Computed values

hexagonal BN(0001) grown on SrBi2O4(100); r2SCAN+rVV10 with HSE06 band edges; VBO (BN − SrBi2O4) -1.10 eV; CBO (BN − SrBi2O4) 0.886 eV
Sr3BiN(110) grown on cubic CdS(110); r2SCAN+rVV10 with HSE06 band edges; VBO (Sr3BiN − CdS) 1.86 eV; CBO (Sr3BiN − CdS) 0.474 eV
PrOI(001) grown on MoSe2(0001); r2SCAN+rVV10 with HSE06 band edges (remark: 4f levels left out); VBO (PrOI − MoSe2) -1.33 eV; CBO (PrOI − MoSe2) 1.59 eV
K2Pt(111) grown on WSe2(0001); r2SCAN+rVV10 with HSE06 band edges; VBO (K2Pt − WSe2) 1.01 eV; CBO (K2Pt − WSe2) 1.42 eV
GeAsSe(001) grown on tetragonal HfO2(001); r2SCAN+rVV10 with HSE06 band edges; VBO (GeAsSe − HfO2) 2.19 eV; CBO (GeAsSe − HfO2) -1.84 eV
BAs(111)B grown on KTbS2(0001), lattice match 2; r2SCAN+rVV10 with HSE06 band edges (remark: 4f levels left out); VBO (BAs − KTbS2) 0.0628 eV; CBO (BAs − KTbS2) -1.32 eV
NdRhO3(001) grown on Ba2Bi2O5(100); r2SCAN+rVV10 with HSE06 band edges (remark: 4f levels left out); VBO (NdRhO3 − Ba2Bi2O5) 0.0736 eV; CBO (NdRhO3 − Ba2Bi2O5) -0.393 eV
Fm-3m GeTe(111) on Pnma BaCu2Se2(101); r2SCAN+rVV10 with HSE06 band edges; VBO (GeTe − BaCu2Se2) 0.683 eV; CBO (GeTe − BaCu2Se2) -0.725 eV